Computed values

ThSe (Fm-3m) was studied in r2SCAN+rVV10, where its formation energy equals -1.74 eV/atom.
orthorhombic Os1 S1 Sn1 (Pmn21, No. 31) was studied in r²SCAN, where its magnetic moment equals 0.00 μB/atom.
Within r2SCAN, of the electrons alone, RbTlI3Br (I4mm) is found to have a refractive index of 2.147.
cubic In1 Li1 O8 Rh4 (F-43m, No. 216) was studied in r²SCAN, where its electronic permittivity by r2SCAN equals 7.29.
Within PBE, Ti3InN (Pm-3m) is found to have a magnetic moment of 0.00 μB/atom.
Within r²SCAN, orthorhombic Cl4 In1 Tl3 (Pmm2, No. 25) is found to have an electronic permittivity of 5.10.
Within r²SCAN, rhombohedral Ge1 O1 Sc2 (R-3m, No. 166) is found to have a formation energy of -1.85 eV/atom.
Within r²SCAN, triclinic Li1 O8 Tb1 W2 (P1, No. 1) is found to have a density of 7.43 g/cm³.
Within r2SCAN+rVV10, orthorhombic Bi1 Br1 S2 Sr1 (Pnma, No. 62) is found to have a magnetic moment of 0.00 μB/atom.
NaCoAs (P4/nmm) was studied in r²SCAN (remark: the magnetic order is undecided), where its magnetic moment equals 0.00 μB/atom.
RbAgTe (P4/nmm) was studied in HSE06, where its theoretical least direct gap equals 1.66 eV.
hexagonal Li2 Si1 Zn1 (P63/mmc, No. 194) was studied in r2SCAN+rVV10, where its highest plasma frequency of any direction equals 3.48 eV and its difference between the highest and the lowest plasma frequency equals 1.70 eV.